Computed values

| Formula | System | Theory | Energy of a vacancy of O in a face [eV] |
|---|---|---|---|
| LiNbO3-type lead nickelate | element: O | r²SCAN+U | 0.21 |